First-principles data

optB88-vdW predicts that tetragonal TaGeAs [I4mm] has a ΔHf of -0.12 eV/atom.
r2SCAN+rVV10 predicts that rhombohedral Sc2SiGeS6 [R3] (remark: doubtful: it includes the strain energy of another functional's geometry) has a ΔHf of -1.38 eV/atom.